First-principles data

r2SCAN+U run on Rb2CuTi2F12 (C2/m) finished: theoretical density = 3.39 g/cm³, decomposition energy ΔE_d (compound minus competing phases) = 42 meV atom⁻¹
r2SCAN+rVV10 run on Nb₂PTe₂ (R3̄m, no. 166) finished: formation energy = -0.71 eV atom⁻¹